- trinickel aluminide [Pm-3m, #221], one I atom captured by the Ni monovacancy: r2SCAN+rVV10 on rescaled r2SCAN geometries (remark: not checked against measurements; run without spin, though r2SCAN would give the crystal moments; the lowest interstitial has a host atom off its site, which may take a high barrier to reach; in the undisturbed crystal it would dissolve less, bind to vacancies much more strongly and perhaps move faster; the small cell strains the interstitial, raising its energy) log10 of the vacancy concentration per host atom required to trap 50% of the I at 100 °C -71.2, log10 of the vacancy concentration per host atom required to trap 50% of the I at 400 °C -39.1, log10 of the vacancy concentration per host atom required to trap 50% of the I at 800 °C -24.2
- PtAl2 [Fm-3m], I trapped at a vacancy of Al: r2SCAN+rVV10 on rescaled r2SCAN geometries (remark: not checked against measurements; the lowest interstitial has a host atom off its site, which may take a high barrier to reach; in the undisturbed crystal it would dissolve less, bind to vacancies much more strongly and perhaps move faster) log10 of the vacancy concentration per host atom required to trap 50% of the I at 100 °C -21.5, log10 of the vacancy concentration per host atom required to trap 50% of the I at 400 °C -11.6, log10 of the vacancy concentration per host atom required to trap 50% of the I at 800 °C -7.0
- TiAlN2 [I41/amd, #141], one I atom captured by the Ti monovacancy: PBEsol on rescaled r2SCAN geometries (remark: not checked against measurements; the small cell strains the interstitial, raising its energy; the lone vacancy reconstructs, with one Al atom moved from its own site to a site of Ti) log10 of the vacancy concentration per host atom required to trap 50% of the I at 100 °C -63.5, log10 of the vacancy concentration per host atom required to trap 50% of the I at 400 °C -35.1, log10 of the vacancy concentration per host atom required to trap 50% of the I at 800 °C -22.0
- Ni2Al3 [P-3m1, #164], one I atom captured by the Al monovacancy, most stable of the nonequivalent Al vacancy sites: RPBE on rescaled r2SCAN geometries (remark: not checked against measurements; the lowest interstitial has a host atom off its site, which may take a high barrier to reach; in the undisturbed crystal it would dissolve less, bind to vacancies much more strongly and perhaps move faster; includes the vacancy's move to another kind of site) log10 of the vacancy concentration per host atom required to trap 50% of the I at 100 °C -49.5, log10 of the vacancy concentration per host atom required to trap 50% of the I at 400 °C -27.3, log10 of the vacancy concentration per host atom required to trap 50% of the I at 800 °C -16.9
- ruthenium monosilicide [Pm-3m, #221], one I atom captured by the Si monovacancy: RPBE on rescaled r2SCAN geometries (remark: not checked against measurements; the small cell strains the interstitial, raising its energy) log10 of the vacancy concentration per host atom required to trap 50% of the I at 100 °C -78.2, log10 of the vacancy concentration per host atom required to trap 50% of the I at 400 °C -42.8, log10 of the vacancy concentration per host atom required to trap 50% of the I at 800 °C -26.4
- iridium monosilicide [Pnma, #62], one I atom captured by the Si monovacancy: PBEsol on rescaled r2SCAN geometries (remark: not checked against measurements; the lowest interstitial has a host atom off its site, which may take a high barrier to reach; the small cell strains the interstitial, raising its energy) log10 of the vacancy concentration per host atom required to trap 50% of the I at 100 °C -73.4, log10 of the vacancy concentration per host atom required to trap 50% of the I at 400 °C -40.5, log10 of the vacancy concentration per host atom required to trap 50% of the I at 800 °C -25.3